Computed values

| Crystal | Case | Theory | Remark | Density of atomic contacts across the interface between film-side Mg and electrode-side Mo [per nm²] | Shortest contact distance between film Mg and electrode Mo atoms [Å] | ⟨d⟩ of Mg(film)–Mo(electrode) contacts [Å] |
|---|---|---|---|---|---|---|
| a shorted capacitor of wurtzite Zn0.67Mg0.33O (0001) between Mo-ended MoN(0001) electrodes | 8 cation planes thick, ordered alloy with zigzag chains of the rarer cation, NiAs-type MoN strained to fit the film, single domain, at the interface that the polarization points away from | r2SCAN+rVV10 | not checked against measurements; an interface reacted | 11.0 | 3.00 | 3.07 |